Calculations on Li2Si2Se5 (P2_1) with r2SCAN+rVV10 yield a ρ of 3.68 g/cm3, an E_hull (compound itself excluded from the hull) of 15 meV per atom and a cohesion energy of 3.75 eV atom⁻¹.
With r2SCAN+rVV10, we obtain for CsLiHgSe2 (I-4m2) a ρ of 5.93 g/cm3, an E_hull (compound itself excluded from the hull) of -36 meV per atom and a cohesion energy of 2.77 eV atom⁻¹.